AgCuGa2Te3S [Cm, No. 8], +3% biaxial strain in the (001) plane, other dimensions held | HSE06 hybrid DFT | computed bandgap energy 0.4 eV
TlAsF6 [R-3, No. 148], -1.5% biaxial strain in the (11-20) plane | HSE06 hybrid DFT | computed bandgap energy 6.1 eV
ordered MgS0.5Se0.5 [R-3m, No. 166], +0.5% biaxial strain in the (0001) plane | r2SCAN meta-GGA | computed bandgap energy 2.6 eV
Ag2GeO3 [P212121, No. 19] | HSE06 hybrid DFT | computed bandgap energy 1.5 eV [observed: Ag2GeO3 (phase not stated): band gap = 1.8 eV]
ordered Sc0.5Al0.5N [P-4m2, No. 115], +1% biaxial strain in the (110) plane | HSE06 hybrid DFT | computed bandgap energy 3.3 eV
Mg4LaY [F-43m, No. 216] | HSE06 hybrid DFT | computed bandgap energy 0.0 eV
La2ScAlO6 [P-6m2, No. 187] | revPBE0+SOC | computed bandgap energy 3.7 eV
GaAl4N2P3 [I-4m2, No. 119] | TPSS | computed bandgap energy 0.0 eV
HfGeO4 [I41/amd, No. 141] | DFT-LDA | computed bandgap energy 4.1 eV
CdY2SiO6 [R-3] | DFT (PBEsol) | computed bandgap energy 3.5 eV
ordered SrAs0.25P2.75 [P1, No. 1] | HSE06 hybrid DFT | computed bandgap energy 2.1 eV
Li2LaLuTe4 [P2/m, No. 10] | HISS | computed bandgap energy 1.9 eV